DFT results

freestanding (101)-oriented rutile TiO$_{2}$ (P42/mnm) film 6 cation layers thick, 2×1 slab, coverage of 7 H$_{2}$O per 50 Å² on each face by r2SCAN on r2SCAN+rVV10 geometries (remark: not checked against measurements; these methods wrongly put other TiO2 phases below rutile) => energy with respect to bulk rutile (P42/mnm) and gas-phase H$_{2}$O at 0 K -233.9 meV per cation